We ran BEEF-vdW on Rh2TiSn [I4/mmm] and found that its cell length a is 4.168 Å and its lattice constant c is 7.383 Å.
In the lab, MnRu2Si (Fm-3m) shows a = 5.887 Å (L21, 298 K). When full-Heusler MnRu2Si is calculated with LAK, the cell length a is 5.952 Å.